formula  space group  system  method  remark  result
HI adsorbed on Si-terminated CoSi2(111)  -  -  rev-vdW-DF2  some starts fell apart, so it may be short-lived  I-H bond length of the adsorbed species 1.65 Å
C  Fd-3m  interstitial O, neutral  r2SCAN meta-GGA  rough, as an atom is too loosely held to be harmonic  on-site force constant of O along the softest direction 5.1 eV/Å²; O self-force constant in the principal direction of intermediate stiffness 30.9 eV/Å²; on-site force constant of O along the stiffest direction 148 eV/Å²
process WF4(NH2)(g) + e⁻ → WF3(NH2)(g) + F⁺(g) + 2e⁻  -  -  ωB97M-V//ωB97X-D3(BJ)  not checked against measurements  thermodynamic threshold (T = 0 K) 22.68 eV
bare monoclinic HfO2(001) substrate  -  ordered monolayer of the carboxylic acid C11H5F17O2 (R-COOH → RCOO* + H*, R = 1H,1H,2H,2H-perfluorodecyl, H* on a surface anion)  r2SCAN+rVV10 on rev-vdW-DF2 geometries  this kind of calculation missed its lab check; at one density or more, includes a rearrangement of the surface  most favourable monolayer density in terms of energy per molecule (of 1.9, 2.53 and 3.79) 1.90 molecules/nm²